A two-dimensional crystal of Br$_2$SeSr$_2$ (R$\bar{3}$m, #166) (3-layer slab) was studied in HSE06+D3, where its cleavage energy equals 0.14 J/m².
Within hybrid DFT (HSE06), a neutral Pt vacancy (next to 6 Hf, 2 Pt and 4 Si) in HfPtSi (P21/m) (36-atom cell) is found to have a density of states within about 0.4 eV of the Fermi level of 0.215 states/eV per atom.
Within PET-OMat-S (machine-learned potential), the hafnium titanium silicide HfTiSi$_4$ (Pmma, #51) is found to have a volume of 15.4 Å³ per atom.
Within hybrid DFT (HSE06), the (010) face of silver zinc gallium selenide AgZnGaSe$_3$ (Cm, #8) (10.0 Å slab) is found to have an ionization potential of 6.19 eV.